DFT results

Within harmonic transition-state theory on optB88-vdW//rev-vdW-DF2, the OH(a) → H(a) + O(a) dissociation step on the Si-terminated TaSi₂(101̄2) facet (remark: the same calculation in rev-vdW-DF2 missed its lab check on barriers; the surface itself rearranges) is found to have a log10 of the backward rate constant in s⁻¹ (300 °C, per site at unit coverages) of -0.4. the reaction hfac* + CH3OH* → Hhfac* + CH3O* on Ru(0001) (Hhfac: hexafluoroacetylacetone (enol), hfac: hexafluoroacetylacetonate) was studied in harmonic transition-state theory on optB88-vdW//rev-vdW-DF2 (remark: the same calculation in rev-vdW-DF2 missed its lab check on barriers), where its log10 of the backward rate constant in s⁻¹ (300 °C, per site at unit coverages) equals 11.1. Within harmonic transition-state theory on rev-vdW-DF2, RuCl₄* + AlH₂* -> AlH₂Cl* + RuCl₃* on Al-terminated RuAl (100) (remark: this method missed its lab check on barriers; a bond is so stretched that an adsorbate may be little more than its pieces) is found to have a log10 of the backward rate constant in s⁻¹ (300 °C, per site at unit coverages) of 1.8. Within harmonic transition-state theory on rev-vdW-DF2, the reaction H2* → 2 H* on Ir(111) precovered with 9.7 O per nm² (1.03 nm² cell) (remark: this method missed its lab check on clean surfaces' barriers; the layer rearranges into a higher form than its reference, and a lower one may exist; the barrier may be too high, as the path starts above the reactants' lowest state; a stray imaginary mode, so a lower structure may lie near; the search may have missed a lower arrangement of the layer; DFT didn't follow the whole path) is found to have a log10 of the backward rate constant in s⁻¹ (300 °C, per site at unit coverages) of 11.4. the reaction Ti(CH3)Cp2* → TiCp2* + CH3* on Al-terminated Al3Ti(110) was studied in harmonic transition-state theory on r²SCAN+rVV10//rev-vdW-DF2 (remark: the same calculation in rev-vdW-DF2 missed its lab check on barriers; a bond is so stretched that an adsorbate may be little more than its pieces; only an estimate, as no saddle converged), where its log10 of the backward rate constant in s⁻¹ (300 °C, per site at unit coverages) equals 11.3. Within harmonic transition-state theory on rev-vdW-DF2, the reaction AlH₃Cl* + ScCl₂* → AlH₂Cl* + ScHCl₂* on the Al/Sc-terminated Al₃Sc(111) surface (remark: this method missed its lab check on barriers; the barrier may be too low, as DFT didn't follow the whole path) is found to have a log10 of the backward rate constant in s⁻¹ (300 °C, per site at unit coverages) of 10.3. Within harmonic transition-state theory on rev-vdW-DF2, breakdown of Si₂ already adsorbed on mixed aluminum/rhodium-terminated RhAl(110) into 2 adsorbed silicon atoms (remark: this method missed its lab check on barriers) is found to have a log10 of the backward rate constant in s⁻¹ (300 °C, per site at unit coverages) of 11.3. the reaction SiICH3* → SiCH3* + I* on Si-terminated hexagonal MoSi2(10-11) was studied in harmonic transition-state theory on optB88-vdW//rev-vdW-DF2 (remark: the same calculation in rev-vdW-DF2 missed its lab check on barriers; the surface itself rearranges), where its log10 of the backward rate constant in s⁻¹ (300 °C, per site at unit coverages) equals 5.4.